First-principles data

* PScSe₄ [C2/m]: HSE06 calculated single-layer band gap 1.73 eV
* BBaBiO₄ [Pnma], Ba_Bi–Bi_Ba double antisite, charge: 0: r2SCAN defect formation energy E_form of a closely spaced antisite pair 1.04 eV
* BaZn2Si2O7 [Cmcm], neutral Si vacancy, Si-rich: r2SCAN ΔM_net 0.0 μB
* O₂₄P₆Ti₃W [R3], vacancy on the oxygen sublattice, 9b site (0.02, 0.82, 0.05): r2SCAN with HSE06 band edges (remark: further charges may be stable) FWHM at 300 K of the luminescence from hole capture by a centre of charge +1 0.73 eV
* Sr2Rh4PtB4 [Fmmm], (001) surface, ending in Rh2Pt over 2 B: r2SCAN electron work function 4.39 eV
* strontium hexaaluminate (Al₁₂O₁₉Sr), (101̄3) surface plane, Al (out of 3 Al) termination above half a layer of O and Al₃O₄, from the bulk band edges: r2SCAN E_vac − E_VBM 6.50 eV
* ordered ZnGe₀.₅Si₀.₅N₂ [P2₁], silicon-on-germanium antisite defect, in equilibrium with the competing phases the host would decompose into: r2SCAN with HSE06 band edges formation energy at the VBM for charge state 0 -0.10 eV
* zinc-blende CdS, chromium interstitial: r2SCAN with HSE06 band edges (remark: further charges may be stable) number of unpaired spins in charge state +3 3, number of unpaired spins in charge state +2 4, number of unpaired spins in charge state +1 5